First-principles data

| Compound | Symmetry | Case | Theory | Field gradient Vzz at Cu [10²¹ V/m²] | Asymmetry η of the gradient at Cu | Quadrupole coupling of ⁶³Cu [MHz] | Quadrupole resonance frequency of ⁶³Cu [MHz] |
|---|---|---|---|---|---|---|---|
| Li5NdCu2 | Cmcm | element: Cu | r²SCAN | 5.49 | 0.52 | 29.18 | 15.22 |